* InAl3P4 (indium aluminum phosphide) [Cm], neutral indium self-interstitial, supercell of 48 atoms: HSE06 hybrid DFT calculated largest spacing between adjacent energy levels near the Fermi level 1.397 eV, calculated occupied-unoccupied gap 0.000 eV
* BiSbSeTe2 [R-3m], 2D sheet, 2-layer-thick film: HSE06+D3(BJ) m_e* 0.10 m0